Calculated properties

Crystal; Case; Functional; On-site force constant (stiffest axis, with all other atoms held) [eV/Å²]; On-site force constant (middle axis, with all other atoms held) [eV/Å²]; On-site force constant (softest axis, with all other atoms held) [eV/Å²]; Harmonic zero-point energy with H less that with D [meV]
Si-I; defect pair of a hydrogen interstitial and a hydrogen interstitial, charge 0, nearly D2d symmetry, atom: the other of the defect's two H, with 1 H as neighbours; r2SCAN meta-GGA; 27.4; 1.28; 0.84; 56